Computed values

DFT (r2SCAN) predicts that NaBiSiO5 in Pnma, #62 has a calculated energy band gap of 1.0 eV.
DFT (r2SCAN) predicts that LaO(NO3) in P-62m, #189 has a calculated density of 4.58 g/cm³ and a cohesive energy of the solid of 5.14 eV atom⁻¹.